DFT results

## BHBr2* → BBr2* + H* on Mo(321)
r²SCAN+rVV10//rev-vdW-DF2 results
remark: not checked against measurements
reaction energy relative to isolated adsorbed species, without coadsorbate interactions: 0.09 eV

## clean ruthenium (0001) surface, reaction MoCl5 → MoCl4* + Cl* at a full inhibitor layer of acetic acid (bound by AcOH → C2H3O2* + ½ H2; 7.6 per nm²), 1.57 nm² periodic slab model
rev-vdW-DF2//r²SCAN+rVV10 results
remark: not checked against measurements; a product has no bond to the surface, and might desorb; the inhibitors move aside, over an unknown barrier
energy change of reaction from isolated reactants to adsorbed products: -0.01 eV